Calculated properties

| Crystal | Symmetry | Method | Result |
|---|---|---|---|
| LiAlSnSe$_4$ | I$\bar{4}$ | EV93 | calculated band gap 2.23 eV |
| Zr$_5$NiZn$_4$ | P4/mmm | PBEsol | energy of formation -0.30 eV/atom |